formula	theory	200 °C forward rate constant, log10(k/s⁻¹)	300 °C forward rate constant, log10(k/s⁻¹)	400 °C forward rate constant, log10(k/s⁻¹)	log10 of the site-normalized backward rate constant in s⁻¹ at unit coverages, 300 °C
decomposition CH3CH2CH2* → CH3CH2CH* + H* over Al-terminated γ-TiAl(110)	harmonic transition-state theory on RPBE//rev-vdW-DF2	0.7	2.7	4.1	2.7